| Compound | Symmetry | Functional | Compression modulus [GPa] |
|---|---|---|---|
| F6 Fe1 Mn1 | P-1 | r2SCAN+U | 30 |
| N6 Th2 Ti1 W1 | R3 | DFT-r2SCAN | 186 |
| Ti5MoC2N4 | R3m | DFT-r2SCAN | 301 |
| Ba1 Cu2 O3 | I4$_{1}$/amd | DFT-r2SCAN | 107 |
| Mn3 Na2 O6 Si1 | P-31m | r2SCAN+U | 120 |
| Ni9 Sn1 | Cmmm | DFT-r2SCAN | 199 |
| H2 Ni16 O17 | P-3m1 | r2SCAN+U+rVV10 | 176 |
| Cu6InO8 | Fm-3m | r2SCAN+U | 147 |
| CdGaBiSe | P63mc | r2SCAN+D4 | 48 |
| Ni3Fe2GeO8 | R-3m | r2SCAN+U | 200 |
| Fe1 Mn3 Zr2 | Ama2 | DFT-r2SCAN | 85 |
| Ca1 Mn3 Si2 | P6/mmm | DFT-r2SCAN | 81 |